DFT results

GaLa2Si3 (Fmmm, no. 69) was studied in DFT-PBEsol, where its bulk modulus B equals 84 GPa.
A (110)-oriented surface of Ba2CaO6Te (Fm-3m, no. 225) (11.8 Å thick) was studied in DFT-HSE06, where its VBM depth below vacuum equals 6.30 eV.
Within PET-OMat-S (machine-learned potential), Sn substituting for Ta in MoTa2Ti (Immm, no. 71) (1/18 substitution) is found to have a substitution energy E_sub of -0.08 eV.
Within DFT-HSE06, a (001)-oriented surface of Cl4Pa (I4_1/amd, no. 141) (13.1 Å thick) is found to have a calculated band gap of 2.00 eV.
Within DFT-PBEsol, Mn substituting for Pt in L10 CoPt (P4/mmm) (1 in 16) is found to have a N(E) within ~0.4 eV of E_F of 1.226 states/eV per atom, a spin polarisation of the electronic states near the Fermi level of -47.07 %, a net magnetic moment of the simulation cell (spin only) of 38.13 μB and a maximum local spin moment of 3.184 μB.
Within DFT-r2SCAN, a neutral vacancy on the N sublattice (next to 3 Cr and 3 Ti) in CCrN4Ti4 (R-3m, no. 166) (40 atoms/cell) is found to have a mean outward relaxation of the nearest neighbours around the defect of 0.037 Å and a largest atomic shift in the host crystal of 0.051 Å.
The (001) surface of Rb2VSe5 (C2) (14.8 Å film) was studied in r2SCAN+rVV10 (remark: not the ground state; doubtful: it includes the strain energy of another functional's geometry), where its γ_surf equals 0.32 J/m^2.
Within vdW-DF3-opt1, Nb substituting for vanadium in CaNaO4V (Cmcm, no. 63) (1/4 substitution) is found to have a substitution energy E_sub of -0.12 eV.
RuSiZr (P2_1/m, no. 11) was studied in BEEF-vdW, where its N(E) within ~0.4 eV of E_F equals 0.521 states/eV per atom.
Within DFT (LDA), MAX-phase CGaTi2 is found to have a N(E) within ~0.4 eV of E_F of 0.404 states/eV per atom.
As substituting for O (6-fold site) in Ba3SrNb2O9 (P-3m1) (1 in 18) was studied in DFT-PBEsol, where its substitution energy E_sub equals 6.23 eV.
Cu3Al2 (R-3m) was studied in DFT-PBEsol, where its N(E) within ~0.2 eV of E_F equals 0.269 states/eV per atom.
IrO8V2W (Imm2, no. 44) was studied in DFT-r2SCAN (remark: doubtful), where its lowest q = 0 optical phonon frequency ν_opt (minus sign if imaginary) equals 106.7 cm⁻¹.
A neutral interstitial F atom in AlIn5N3P3 (P3m1, no. 156) (36 atoms/cell) was studied in DFT-r2SCAN, where its largest atomic shift in the host crystal equals 0.111 Å.
Within B3PW91, F3HLi4 (Pm-3m, no. 221) is found to have a calculated width of the largest electronic gap close to E_F of 9.010 eV and a calculated gap between the highest occupied and lowest unoccupied levels of 9.010 eV.
HfVW2O10 (Cm) was studied in PET-OMat-S (machine-learned potential), where its cell volume per atom equals 14.0 Å³ per atom.